DFT results

With SOGGA11-X, we obtain for Mg2Zn2S2TeSe [Pm, No. 6] (at the lattice parameters of Mg2Cd2S2TeSe) an E_onset (α = 10 μm⁻¹) of 4.993 eV, an optical reflectance for 589 nm light of 12.78 %, a refractive index at 589 nm of 2.112, an imaginary part of the refractive index at 589 nm of 0.000, a refractive index at 193 nm of 3.044 and an imaginary part of the refractive index at 193 nm of 0.974. With DFT-PBEsol, we obtain for ilmenite-type ZnSnO3 [R-3] (+0.75% shear strain between [11-20] and [0001]) an E_onset (α = 10 μm⁻¹) of 3.264 eV, an optical reflectance for 589 nm light of 16.54 %, a refractive index at 589 nm of 2.366, an imaginary part of the refractive index at 589 nm of 0.094, a refractive index at 193 nm of 2.282 and an imaginary part of the refractive index at 193 nm of 0.645. With DFT-HSE06, we obtain for NpCl3 (neptunium trichloride) [P6_3/m, No. 176] (under uniaxial strain of +1% in the [0001] direction) an E_onset (α = 10 μm⁻¹) of 3.306 eV, an optical reflectance for 589 nm light of 15.35 %, a refractive index at 589 nm of 2.289, an imaginary part of the refractive index at 589 nm of 0.000, a refractive index at 193 nm of 2.276 and an imaginary part of the refractive index at 193 nm of 0.315. With DFT-PBEsol, we obtain for Pd3ZnO6 [Cmmm, No. 65] (-1.5% strain along [010], no Poisson relaxation) an E_onset (α = 10 μm⁻¹) of 1.358 eV, an optical reflectance for 589 nm light of 47.40 %, a refractive index at 589 nm of 3.898, an imaginary part of the refractive index at 589 nm of 2.378, a refractive index at 193 nm of 1.467 and an imaginary part of the refractive index at 193 nm of 1.637. Calculations on LiBSe2 [I-42d] (-1.5% uniaxial strain along [001]) with DFT-r2SCAN yield an E_onset (α = 10 μm⁻¹) of 4.187 eV, an optical reflectance for 589 nm light of 19.92 %, a refractive index at 589 nm of 2.612, an imaginary part of the refractive index at 589 nm of 0.000, a refractive index at 193 nm of 2.623 and an imaginary part of the refractive index at 193 nm of 2.463. Calculations on Cu2ZnSnS4 (copper zinc tin sulfide) [Pmn2_1, No. 31] (P = 4 GPa) with DFT-HSE06 yield an E_onset (α = 10 μm⁻¹) of 3.165 eV, an optical reflectance for 589 nm light of 20.70 %, a refractive index at 589 nm of 2.657, an imaginary part of the refractive index at 589 nm of 0.168, a refractive index at 193 nm of 2.593 and an imaginary part of the refractive index at 193 nm of 1.332. Experiment gives Cu2ZnSnS4 (I-4) at ambient pressure a refractive index of 2.694 (at 1549.8 nm, 300 K, spectroscopic ellipsometry). With DFT-PBEsol, we obtain for Al3GaN4 [Pm-3m, No. 221] an E_onset (α = 10 μm⁻¹) of 5.241 eV, an optical reflectance for 589 nm light of 18.59 %, a refractive index at 589 nm of 2.515, an imaginary part of the refractive index at 589 nm of 0.020, a refractive index at 193 nm of 3.520 and an imaginary part of the refractive index at 193 nm of 0.836. With DFT-r2SCAN, we obtain for Y2VAsO8 [I-4, No. 82] an E_onset (α = 10 μm⁻¹) of 3.591 eV, an optical reflectance for 589 nm light of 14.16 %, a refractive index at 589 nm of 2.207, an imaginary part of the refractive index at 589 nm of 0.000, a refractive index at 193 nm of 2.271 and an imaginary part of the refractive index at 193 nm of 0.700. Calculations on tetragonal cesium lead tribromide with DFT-HSE06 yield an E_onset (α = 10 μm⁻¹) of 3.554 eV, an optical reflectance for 589 nm light of 12.13 %, a refractive index at 589 nm of 2.069, an imaginary part of the refractive index at 589 nm of 0.000, a refractive index at 193 nm of 1.522 and an imaginary part of the refractive index at 193 nm of 0.707. With N12-SX, we obtain for Al4NPAs2 [P-4m2] an E_onset (α = 10 μm⁻¹) of 3.165 eV, an optical reflectance for 589 nm light of 25.98 %, a refractive index at 589 nm of 3.077, an imaginary part of the refractive index at 589 nm of 0.074, a refractive index at 193 nm of 2.170 and an imaginary part of the refractive index at 193 nm of 2.835. Calculations on Ag2AsOF5 [Imm2, No. 44] (+2% biaxial strain in (001), no Poisson relaxation) with DFT-PBEsol yield an E_onset (α = 10 μm⁻¹) of 4.947 eV, an optical reflectance for 589 nm light of 6.671 %, a refractive index at 589 nm of 1.693, an imaginary part of the refractive index at 589 nm of 0.062, a refractive index at 193 nm of 1.762 and an imaginary part of the refractive index at 193 nm of 0.463. With DFT-r2SCAN, we obtain for Sc5Ga3N8 [C222, No. 21] an E_onset (α = 10 μm⁻¹) of 2.781 eV, an optical reflectance for 589 nm light of 27.93 %, a refractive index at 589 nm of 3.242, an imaginary part of the refractive index at 589 nm of 0.013, a refractive index at 193 nm of 2.641 and an imaginary part of the refractive index at 193 nm of 1.873. Calculations on YLuH2O2S2 [Pm, No. 6] with DFT-HSE06 yield an E_onset (α = 10 μm⁻¹) of 4.721 eV, an optical reflectance for 589 nm light of 13.85 %, a refractive index at 589 nm of 2.186, an imaginary part of the refractive index at 589 nm of 0.000, a refractive index at 193 nm of 2.700 and an imaginary part of the refractive index at 193 nm of 1.237. With DFT-r2SCAN, we obtain for AgAlO2 [Pna21] (+1% biaxial strain in the (001) plane) an E_onset (α = 10 μm⁻¹) of 4.151 eV, an optical reflectance for 589 nm light of 11.36 %, a refractive index at 589 nm of 2.009, an imaginary part of the refractive index at 589 nm of 0.108, a refractive index at 193 nm of 2.075 and an imaginary part of the refractive index at 193 nm of 0.538. Calculations on Zr2SOH2Br2 [Pm, No. 6] (under +1.2% shear between [100] and [010]) with r2SCAN+D3(BJ) yield an E_onset (α = 10 μm⁻¹) of 3.011 eV, an optical reflectance for 589 nm light of 21.56 %, a refractive index at 589 nm of 2.733, an imaginary part of the refractive index at 589 nm of 0.000, a refractive index at 193 nm of 2.150 and an imaginary part of the refractive index at 193 nm of 1.750. With DFT-r2SCAN, we obtain for Ba2Sc2O5 [Pbam, No. 55] (P = 6 GPa) an E_onset (α = 10 μm⁻¹) of 4.822 eV, an optical reflectance for 589 nm light of 12.92 %, a refractive index at 589 nm of 2.122, an imaginary part of the refractive index at 589 nm of 0.000, a refractive index at 193 nm of 2.581 and an imaginary part of the refractive index at 193 nm of 1.121. Calculations on SrCu2O4 [I41/a] with DFT-HSE06 yield an E_onset (α = 10 μm⁻¹) of 2.530 eV, an optical reflectance for 589 nm light of 24.52 %, a refractive index at 589 nm of 2.962, an imaginary part of the refractive index at 589 nm of 0.001, a refractive index at 193 nm of 1.253 and an imaginary part of the refractive index at 193 nm of 0.707. With r2SCAN+D3(BJ), we obtain for MgIn2SnO6 [P-3m1, No. 164] an E_onset (α = 10 μm⁻¹) of 2.988 eV, an optical reflectance for 589 nm light of 14.04 %, a refractive index at 589 nm of 2.159, an imaginary part of the refractive index at 589 nm of 0.259, a refractive index at 193 nm of 1.874 and an imaginary part of the refractive index at 193 nm of 0.574. Calculations on scheelite-type calcium tungsten oxide with DFT-r2SCAN yield an E_onset (α = 10 μm⁻¹) of 4.923 eV, an optical reflectance for 589 nm light of 12.91 %, a refractive index at 589 nm of 2.122, an imaginary part of the refractive index at 589 nm of 0.000 and a refractive index at 193 nm of 2.044. As measured, it has a refractive index of 1.92 (at 430 nm). Calculations on Th4N2Sb2SO [C222, No. 21] with DFT-r2SCAN yield an E_onset (α = 10 μm⁻¹) of 1.244 eV, an optical reflectance for 589 nm light of 37.97 %, a refractive index at 589 nm of 3.885, an imaginary part of the refractive index at 589 nm of 1.091, a refractive index at 193 nm of 1.644 and an imaginary part of the refractive index at 193 nm of 1.750. Calculations on Mg2Ti2Ir2InAl [P-4m2, No. 115] ((001) in-plane biaxial strain of -0.5%) with HSEsol yield an E_onset (α = 10 μm⁻¹) of 1.868 eV, an optical reflectance for 589 nm light of 53.44 %, a refractive index at 589 nm of 6.093, an imaginary part of the refractive index at 589 nm of 1.427, a refractive index at 193 nm of 1.641 and an imaginary part of the refractive index at 193 nm of 2.749. Calculations on Sc4P2SbAsO16 [Immm, No. 71] (under uniaxial strain of +2.4% in the [010] direction) with CAM-B3LYP yield an E_onset (α = 10 μm⁻¹) of 8.840 eV, an optical reflectance for 589 nm light of 7.894 %, a refractive index at 589 nm of 1.782, an imaginary part of the refractive index at 589 nm of 0.000, a refractive index at 193 nm of 1.958 and an imaginary part of the refractive index at 193 nm of 0.003. With DFT-r2SCAN, we obtain for HfZrSi2C4 [P3m1, No. 156] ((0001) in-plane biaxial strain of +4.5%) an E_onset (α = 10 μm⁻¹) of 1.520 eV, an optical reflectance for 589 nm light of 29.03 %, a refractive index at 589 nm of 3.030, an imaginary part of the refractive index at 589 nm of 0.913, a refractive index at 193 nm of 2.117 and an imaginary part of the refractive index at 193 nm of 2.378. With DFT-r2SCAN, we obtain for CdZnTe2 [P-4m2, No. 115] (under uniaxial strain of +2% in the [110] direction) an E_onset (α = 10 μm⁻¹) of 2.573 eV, an optical reflectance for 589 nm light of 27.48 %, a refractive index at 589 nm of 3.187, an imaginary part of the refractive index at 589 nm of 0.215, a refractive index at 193 nm of 1.569 and an imaginary part of the refractive index at 193 nm of 2.397. With revTPSS, we obtain for LiCuBi2O2S2 [P-4m2, No. 115] an E_onset (α = 10 μm⁻¹) of 2.172 eV, an optical reflectance for 589 nm light of 34.80 %, a refractive index at 589 nm of 3.839, an imaginary part of the refractive index at 589 nm of 0.370, a refractive index at 193 nm of 1.889 and an imaginary part of the refractive index at 193 nm of 2.310. Calculations on SrCa3Po4 [Pm-3m] (+0.5% biaxial strain in the (110) plane) with DFT-PBEsol yield an E_onset (α = 10 μm⁻¹) of 2.275 eV, an optical reflectance for 589 nm light of 32.78 %, a refractive index at 589 nm of 3.656, an imaginary part of the refractive index at 589 nm of 0.276, a refractive index at 193 nm of 1.074 and an imaginary part of the refractive index at 193 nm of 2.150. With RS-DDH, we obtain for MgTe (magnesium telluride) [P4_2/mnm, No. 136] (under uniaxial strain of -0.5% in the [100] direction) an E_onset (α = 10 μm⁻¹) of 4.350 eV, an optical reflectance for 589 nm light of 15.26 %, a refractive index at 589 nm of 2.282, an imaginary part of the refractive index at 589 nm of 0.000, a refractive index at 193 nm of 2.245 and an imaginary part of the refractive index at 193 nm of 2.152. With DFT-PBEsol, we obtain for Sb2S3 (antimony sulfide) [Fddd, No. 70] an E_onset (α = 10 μm⁻¹) of 0.795 eV, an optical reflectance for 589 nm light of 47.09 %, a refractive index at 589 nm of 4.431, an imaginary part of the refractive index at 589 nm of 2.001, a refractive index at 193 nm of 0.980 and an imaginary part of the refractive index at 193 nm of 1.632. Experiment gives Sb2S3 (Pnma) a refractive index of 3.308 (at 1550 nm, crystalline state, ellipsometry). Calculations on Li8SnGeO8 [Amm2, No. 38] (under +4.5% shear between [010] and [001]) with evGW@r2SCAN yield an E_onset (α = 10 μm⁻¹) of 7.116 eV, an optical reflectance for 589 nm light of 5.468 %, a refractive index at 589 nm of 1.610, an imaginary part of the refractive index at 589 nm of 0.000, a refractive index at 193 nm of 1.830 and an imaginary part of the refractive index at 193 nm of 0.000. Calculations on AlHf2NbO8 [I-4m2, No. 119] (-2.4% biaxial strain in (001), no Poisson relaxation) with DFT-PBEsol yield an E_onset (α = 10 μm⁻¹) of 4.158 eV, an optical reflectance for 589 nm light of 14.25 %, a refractive index at 589 nm of 2.213, an imaginary part of the refractive index at 589 nm of 0.000, a refractive index at 193 nm of 2.544 and an imaginary part of the refractive index at 193 nm of 0.995. With DFT-PBEsol, we obtain for NaBrF2 [R-3m, No. 166] ((0001) in-plane biaxial strain of -2.4%) an E_onset (α = 10 μm⁻¹) of 4.968 eV, an optical reflectance for 589 nm light of 7.560 %, a refractive index at 589 nm of 1.758, an imaginary part of the refractive index at 589 nm of 0.002, a refractive index at 193 nm of 1.037 and an imaginary part of the refractive index at 193 nm of 2.246. With DFT-r2SCAN, we obtain for SiC (silicon carbide) [P3m1, No. 156] (under +1.5% shear between [11-20] and [0001]) an E_onset (α = 10 μm⁻¹) of 5.091 eV, an optical reflectance for 589 nm light of 20.36 %, a refractive index at 589 nm of 2.644, an imaginary part of the refractive index at 589 nm of 0.000, a refractive index at 193 nm of 3.896 and an imaginary part of the refractive index at 193 nm of 1.174. Measurements on unstrained SiC (phase not stated) find a refractive index of 2.68.